Simulation summary

SnInLiP$_2$S (Pca2$_1$), gap: HSE06, wavelength: 589, thickness: 500 by r2SCAN with independent particles and HSE06's gap, at 589 nm -> refractive index at 589 nm, if that lies below the direct gap 3.06, birefringence at 589 nm, if that lies below the direct gap 0.064
TiMoO4F2 (P21/m), gap: HSE06, wavelength: 589, thickness: 500 by r2SCAN+rVV10 with independent particles and HSE06's gap, at 589 nm -> refractive index at 589 nm, if that lies below the direct gap 2.22, birefringence at 589 nm, if that lies below the direct gap 0.210
HgSrSb$_2$O$_7$ (Imma), gap: G0W0, wavelength: 589, thickness: 500 by r2SCAN with independent particles and G0W0's gap, at 589 nm -> refractive index at 589 nm, if that lies below the direct gap 1.97, birefringence at 589 nm, if that lies below the direct gap 0.056
FeO (iron(II) oxide) (Immm), gap: HSE06, wavelength: 589, thickness: 500 by r2SCAN+U with independent particles and HSE06's gap, at 589 nm -> refractive index at 589 nm, if that lies below the direct gap 2.26, birefringence at 589 nm, if that lies below the direct gap 0.063